crystal	space group	case	functional	IP [eV]
monoclinic RhSbO4	P21/c	(010)-oriented surface, 6.9 Å thick	r²SCAN+rVV10	6.38
Li2Ba2PSb	P-6m2	(11-20) surface, 4.7 Å film	SCAN+rVV10	2.79
Ga2PAs	-	film, in (010) orientation,, approximately 14 Å in thickness, {11-20}-oriented with respect to the parent hexagonal axes	DFT-PBEsol	4.87
Pd2Se3	Cmcm	sheet, 2 layers	r²SCAN+D3(BJ)	4.92
hexagonal NaIBr2	P63/mmc	(11-20)-oriented surface, 11.5 Å thick	DFT-r2SCAN	6.09
tetragonal NbAsO5	P4/n	(100)-oriented surface, 16.5 Å thick	DFT-HSE06	8.89
orthorhombic Ag2SnTe3	Cmc21	(110)-oriented surface, 6.7 Å thick	DFT-r2SCAN	5.28
rhombohedral Cs4KH5	R-3m	(11-20)-oriented surface, 4.3 Å thick	DFT (LDA)	2.96
monoclinic Sc2S3	C2/c	(010)-oriented surface, 10.8 Å thick	N12	5.74
monoclinic TeS2	C2	free-standing 2D crystal, 2L	sX-LDA	6.17
BiAlO3	-	film, in (100) orientation,, ca. 8 Å thick, in the ordered crystal's own setting, outermost Bi sites occupied by La	DFT-r2SCAN	5.81
orthorhombic ZrSnS2Se2	Pmn21	free-standing 2D crystal, 3L	HSE06+D3(BJ)	6.62